DFT results

Ra4CeMn3O12 in R-3m was studied in r2SCAN+U, where its average QTAIM charge of Ra equals 1.65 e, its average QTAIM charge of Ce equals 2.32 e, its average QTAIM charge of Mn equals 1.95 e and its average QTAIM charge of O equals -1.23 e.
C10H13ClN6O3 in P-1 was studied in r2SCAN+rVV10, where its average QTAIM charge of C equals 0.83 e, its average QTAIM charge of H equals 0.29 e, its average QTAIM charge of O equals -1.14 e, its average QTAIM charge of N equals -1.31 e and its average QTAIM charge of Cl equals -0.77 e.